[rev-vdW-DF2] α-cristobalite SiO2(101) with 4.9 single silanols per nm², band of the O-H stretch of weakly hydrogen-bonded OH bonded to Si (one mode per cell) at the reacting site after the step O-H* + Ir(MeCp)(chd) → O-Ir(chd)* + MeCpH (chd = 1,3-cyclohexadiene), 1.6 nm² cell (remark: not checked against measurements; the product may have lower forms): IR intensity per cell from the dynamic dipole normal to the surface = 2.0 km/mol
[GGA-PBEsol] Si(100)-(2×1), with one H on each dimer atom, band of the antisymmetric deformation of CH3 bonded to C (mixed with the scissor of CH2 bonded to C and N; 15 modes per cell) at the reacting site after the step Si-H* + Hf(NEt2)4 → Si-Hf(NEt2)3* + HNEt2, 1.2 nm² cell (remark: not checked against measurements; the product may have lower forms; rough, from few k-points): per-cell infrared absorption intensity summed over x and y in the surface plane = 130 km/mol
[GGA-PBEsol] a-Al2O3 (7.2 OH/nm²), band of the bend of OH bonded to Al (mixed with the Al-O stretch of O bonded to two Al and Hf; one mode per cell) at the reacting site after the step O-H* + HfCl4 → O-HfCl3* + HCl, 1.1 nm² surface cell (remark: not checked against measurements; one small patch, and a learned potential made the glass; other bonds also changed, which the equation doesn't show; the product may have lower forms): IR intensity per cell from the dynamic dipole normal to the surface = 98 km/mol
[GGA-PBEsol] β-Si3N4(0001) (NH2: 6.0 nm⁻², NH: 6.0 nm⁻²), band of the rock of NH2 bonded to Si (3 modes per cell) at the reacting site before the step N-H* + Si(nPr)(OMe)3 → N-Si(nPr)(OMe)2* + MeOH, 1.5 nm² surface cell (remark: not checked against measurements; rough, from few k-points): per-cell infrared absorption intensity summed over x and y in the surface plane = 370 km/mol
[GGA-PBEsol] a-InGaZnO4 (6.9 OH/nm²), band of the Ga-O stretch of OH bonded to Ga (the lower in wavenumber of 2 such; one mode per cell) at the reacting site after the step O-H* + AlMe3 → O-AlMe2* + CH4, 1.2 nm² surface cell (remark: not checked against measurements; one small patch, and a learned potential made the glass; the product may have lower forms; rough, from few k-points): per-cell infrared absorption intensity summed over x and y in the surface plane = 140 km/mol